First-principles data

When Mg3Ni2In2 (R-3m, no. 166) is calculated with LDA, the density of states within about 0.2 eV of the Fermi level is 0.325 states/eV per atom. We ran r²SCAN on Ta12SnAu3 (Fm-3, no. 202) and found that its density is 16.69 g/cm³, its mean distance to the nearest neighbour is 2.682 Å, its lattice constant a is 10.47 Å, its mean distance from Sn to its 12 nearest neighbours is 2.867 Å and its mean distance from Au to its 12 nearest neighbours is 2.945 Å. When ordered Cs0.5Rb0.25K0.25CdP (C2/m, no. 12) is calculated with HSE06, the calculated band gap is 1.0 eV. We ran PBEsol on TiMoN(110) (I41md, no. 109) (d_slab = 5.9 Å) and found that its work function is 3.6 eV. We ran mBEEF on neutral interstitial O in Ba5Au2O8 (I4/mmm, no. 139) (30-atom simulation cell) (remark: doubtful: the moment doesn't fit the electron count, so bands are partly filled on this k-mesh) and found that its net spin moment of the cell is 1.796 μB and its largest spin moment on one atom is 0.685 μB. When Hf2TiN3(100) (P21/m, no. 11) (d_slab = 5.4 Å) is calculated with PET-OMAD-S (machine-learned potential), the surface energy is 2.9 J/m2. When HfGe3Si2N8 (C2/m, no. 12) is calculated with mBJ, the calculated widest gap near the Fermi level is 2.339 eV and the calculated gap between filled and empty levels is 2.339 eV. When the (100) surface of Cd2ZnTe3 (C2) (6.7 Å film) is calculated with GAM, the electron affinity is 3.6 eV. When Ge substituting for As in ScAsTe (P4/nmm) (1 in 8) is calculated with optB86b-vdW, the density of states within about 0.4 eV of the Fermi level is 0.330 states/eV per atom. We ran LDA on Sc2V2O7(010) (C2/m, no. 12) (d_slab = 13.3 Å) and found that its largest spin moment on one atom is 1.054 μB. When a S substitutional on P in ordered Ba2AuAs0.5P0.5 (P2/m, no. 10) (1/4 substitution) is calculated with r²SCAN, the substitution energy is -2.1 eV. When a Pb substitutional on Li in LiNb3O8 (Cm, no. 8) (1/4 substitution) is calculated with MS1 (remark: doubtful: it includes the strain energy of another functional's geometry), the substitution energy is 3.5 eV. We ran r²SCAN-L on a neutral He interstitial in KAgHfF6 (P312) (27-atom cell, from the pure elements) (remark: doubtful: it includes the strain energy of another functional's geometry) and found that its formation energy is 0.0 eV. We ran HSE06 on Cs2PbZn2S4 (C2/m, no. 12) and found that its calculated smallest direct gap is 2.636 eV. When Fr2PdBr6(111) (Fm-3m, no. 225) (d_slab = 12.4 Å) is calculated with r²SCAN, the ionization potential is 6.3 eV. We ran PBEsol on Ge substituting for Ga in Sc2Pt2Ga (Immm) (1 in 6) and found that its substitution energy is 0.2 eV. We ran MS-PBEl on the (101) surface of Mg5In4Al (P4/mmm) (9.4 Å film) and found that its work function is 3.8 eV. We ran PET-OMat-S (machine-learned potential) on Ba2Ir4CuSb3 (P-4m2, no. 115) and found that its volume is 22 Å³/atom. When A15 Mo3Pt is calculated with mBEEF, the density of states within about 0.4 eV of the Fermi level is 1.008 states/eV per atom. We ran HSE06 on Sr5Nb2V2O15 (P3m1, no. 156) and found that its calculated band gap is 3.0 eV. When Si substituting for As (4-fold site) in Ca2AgCu4As3 (C222) (1 in 9) is calculated with HSE03, the density of states within about 0.4 eV of the Fermi level is 0.238 states/eV per atom. We ran HSE12s on the (10-10) surface of PdNiGe (P-62m) (10.8 Å film) (remark: doubtful: it includes the strain energy of another functional's geometry) and found that its surface energy is 1.6 J/m2. When a Re substitutional on Cu in beta-CuCNS (P63mc, no. 186) (1/8 substitution) is calculated with HSE06, the lattice constant a is 3.823 Å, the lattice constant c is 11.11 Å, the mean distance from the doped site to its nearest neighbour is 1.996 Å and the change in volume per atom is -2.074 %. When ordered W0.625Mo0.375(110) (P4/mmm, no. 123) (d_slab = 8.9 Å) is calculated with HSE06, the work function is 4.9 eV.